DFT results

Crystal & Space group & Case & Method & Remark & Substitution energy [eV] \\
\hline
beta-lead dioxide & - & Cl atom occupying an O lattice site, 1 in every 16 substituted & LAK & doubtful: it includes the strain energy of another functional's geometry & 0.62 \\
Mg2YPd5 & I4/mmm & Sn substituting for Mg, 1 in 8 & DFT (PBEsol) & - & -0.20 \\
cadmium indate & I4$_1$/amd & Tl atom occupying a Cd lattice site, 1 in every 4 substituted & PET-OMat-S (machine-learned potential) & - & 1.23 \\
Ni$_8$AgCu$_3$Sn$_4$ & P4/mmm & As atom occupying a Sn lattice site (next to 4 Ag, 2 Cu and 8 Ni), 1 in every 8 substituted & HSE06 hybrid DFT & doubtful: it includes the strain energy of another functional's geometry & 0.27 \\
IrAl2 & P31m & Sn substituting for Al (13-fold site), 1 in 36 & HSE06 hybrid DFT & doubtful: it includes the strain energy of another functional's geometry & 1.44 \\
SnGeO$_4$ & Pmmm & Pb atom occupying a Sn lattice site (site 2 of 2), 1 in every 6 substituted & PBEsol+D3(BJ) & doubtful: it includes the strain energy of another functional's geometry & 3.32 \\
HfZrSn$_2$S$_8$ & C2/m & Cl atom occupying a S lattice site (next to 1 Hf, 1 Sn and 1 Zr), 1 in every 32 substituted & HSE06 hybrid DFT & - & -0.84 \\
Y$_3$Sc$_3$In$_2$N$_8$ & Pm & Hg atom occupying an In lattice site (site 1 of 2), 1 in every 4 substituted & MACE-MPA-0 (machine-learned potential) & - & 2.05 \\
Zn$_2$PN$_3$ & Cmc2$_1$ & Se atom occupying a N lattice site (next to 1 P), 1 in every 18 substituted & PET-OMat-S (machine-learned potential) & - & 2.63 \\
CsHS & I4/m & Cl substituting for S, 1 in 8 & DFT (PBEsol) & - & 0.82 \\
ScZr3Zn8 & P3m1 & Mg substituting for Zr (next to 12 Zn and 4 Zr), 1 in 9 & r2SCAN+SOC & - & 0.47 \\
cubic perovskite cesium strontium fluoride & - & K atom occupying a Sr lattice site, 1 in every 8 substituted & r2SCAN meta-GGA & - & 7.36 \\
In4Ga4SSe7 & Cm & Fe substituting for Ga (site 1 of 4), 1 in 8 & r2SCAN meta-GGA & doubtful: it includes the strain energy of another functional's geometry & 1.63 \\
Hf2SnGeO8 & Cmm2 & Pb substituting for Sn, 1 in 4 & optB88-vdW & doubtful: it includes the strain energy of another functional's geometry & 2.74 \\
zinc silicate-V & Imma & Ag atom occupying a Zn lattice site (site 2 of 3), 1 in every 8 substituted & HSE06 hybrid DFT & - & 4.09 \\
ScZrSnC & P-3m1 & Nb atom occupying a Sc lattice site, 1 in every 8 substituted & r2SCAN+SOC & doubtful: it includes the strain energy of another functional's geometry & 0.34 \\